harmonic free energies on RPBE//rev-vdW-DF2 predicts that an adlayer of NH3 on Al/Ni-terminated NiAl(110) (0.94 nm² cell) (remark: not checked against measurements; rough, and ignores reactions) has an equilibrium coverage (200 °C, under 10 Pa of NH3) of 0.0 per nm², an equilibrium coverage (300 °C, under 10 Pa of NH3) of 0.0 per nm² and an equilibrium coverage (400 °C, under 10 Pa of NH3) of 0.0 per nm².

harmonic free energies on r2SCAN+rVV10//rev-vdW-DF2 gives an adlayer of NH3 on Mo/N-terminated β-Mo2N(001) (1.08 nm² cell) (remark: not checked against measurements; rough, and ignores reactions) an equilibrium coverage (200 °C, under 10 Pa of NH3) of 3.7 per nm², an equilibrium coverage (300 °C, under 10 Pa of NH3) of 0.9 per nm² and an equilibrium coverage (400 °C, under 10 Pa of NH3) of 0.0 per nm².